| Crystal | Symmetry | Case | measured | Theory | Remark | Result |
|---|---|---|---|---|---|---|
| CdMg7S6Se2 | P3m1, No. 156 | under biaxial strain of +1% in the (0001) plane | - | HSE06 hybrid DFT | - | calculated band gap E_g 3.43 eV |
| In4AlPSb4 | R3m | - | - | HISS | - | average volume per atom 31.4 Å³ per atom |
| mercury(II) oxide | P6_3mc, No. 186 | - | - | DFT-LDA | doubtful: it includes the strain energy of another functional's geometry | total-energy difference E − E_Pnma 136.6 meV per atom |
| AlGaH2Sn2Sr2 | P3m1, No. 156 | - | - | HSE06 hybrid DFT | - | calculated lowest direct bandgap 1.319 eV |
| AgSe | I4/m, No. 87 | +2.4% uniaxial deformation along [001] | - | HSE06 hybrid DFT | - | near-Fermi-level density of states (DOS, window half-width ≈ 0.2 eV) 0.285 states/eV per atom |
| InCuS2 | R-3m | - | InCuS2 (roquesite, I-42d): hole mass = 1.3 m_e (Hall effect) | HSE06 hybrid DFT | doubtful | hole effective mass (harmonic mean over directions) 0.667 m0 |
| C18H8N4O2 | C2/m | -1% uniaxial strain along [100] | - | rVV10 | doubtful | m_e* 1.33 m0 |
| TaV6Zr | Amm2, No. 38 | - | - | HSE06 hybrid DFT | - | average volume per atom 15.1 Å³ per atom |
| Co2Lu2O3Se2 | I4/mmm, No. 139 | - | - | DFT (PBEsol) | not the ground state | bulk modulus B 81 GPa |
| Bi2GeIn4Te | I-42m, No. 121 | - | - | DFT-LDA | - | formation energy -0.03 eV per atom |
| LiNbRuSi | F-43m, No. 216 | - | - | DFT (PBEsol) | - | VRH Poisson's ratio 0.288; v_L (polycrystal) 6.727 km s⁻¹; isotropic aggregate V_S 3.671 km s⁻¹; Debye temperature Θ_D from the average sound velocity 513.3 K |
| AgAl3Hg4 | P4/mmm, No. 123 | - | - | HSE06 hybrid DFT | - | average volume per atom 20.3 Å³ per atom |
| FeCo2B | Pnma | +1.2% biaxial strain in the (010) plane | - | DFT (PBEsol) | - | average volume per atom 9.2 Å³ per atom |
| GaIr2W | P4/mmm, No. 123 | - | - | MACE-MPA-0 (machine-learned potential) | - | formation energy -0.37 eV per atom |
| CdLu6SiZn4 | Cmmm, No. 65 | - | - | PET-MAD-S 1.6 (machine-learned potential) | - | bulk modulus B 67 GPa |
| IrNbSi | P-62m, No. 189 | - | - | OFR2 | - | calculated band gap E_g 0.00 eV |
| rock-salt ZnS | Fm-3m | started as R-3m | ZnS (zincblende, F-43m): band gap = 3.68 eV (300 K) | DFT (PBEsol) | - | calculated band gap E_g 0.00 eV |
| Cs2FeBrF6 | I4/mmm | spins ferromagnetic | - | mTASK | - | calculated band gap E_g 2.34 eV |
| AlH5Na2 | P4/mmm, No. 123 | under biaxial strain of +1.2% in the (110) plane | - | DFT (PBEsol) | - | hole effective mass (harmonic mean over directions) 0.895 m0; 50th-percentile optical transition energy 6.632 eV; total energy per atom referenced to zero strain 0.477 meV per atom; avg. in-plane stress (+ = tension) 0.612 GPa |
| NbPtCu4 | F-43m | +3.6% biaxial strain in the (001) plane, other dimensions held | - | DFT-LDA | - | calculated band gap E_g 0.00 eV |
| CuRu2Ti3 | P4/mmm, No. 123 | +1.6% uniaxial deformation along [001] | - | r2SCAN meta-GGA | - | lattice parameter along the a axis 3.054 Å; c-axis lattice parameter 9.345 Å; mass density 7.800 g/cc; average nearest-neighbor distance 2.654 Å; minimum first-shell distance around Ti 2.646 Å; d_max from Ti to its first coordination shell 2.674 Å |
| CaCoSb2 | P4/nmm, No. 129 | - | - | DFT (PBEsol) | - | near-Fermi-level density of states (DOS, window half-width ≈ 0.2 eV) 0.550 states/eV per atom; spin polarization ratio near the Fermi energy 11.38 %; maximum local spin moment 0.603 μ_B; μ_orb of the most magnetic element 0.044 μ_B |
| AsCs4Hg2Sb | Amm2, No. 38 | - | - | PET-OMat-S (machine-learned potential) | - | formation energy -0.30 eV per atom |
| FeCu2 | Fmmm | -0.75% biaxial strain in the (001) plane | - | MACE-MPA-0 (machine-learned potential) | not the ground state | total energy per atom referenced to zero strain 0.745 meV per atom; avg. in-plane stress (+ = tension) -1.337 GPa |